Calculated properties

Crystal & Symmetry & Case & Method & Distance from W to O (the 3 nearest O) [Å] & Stretching force constant between W and O (the 3 nearest O) [eV/Å²] & Distance from W to O (the 4th to 6th nearest O) [Å] & Stretching force constant between W and O (the 4th to 6th nearest O) [eV/Å²] \\
\hline
α-Ga2O3 & R-3c & W on Ga's site, charge +3 & r2SCAN & 1.84 & 21.4 & 2.02 & 6.2 \\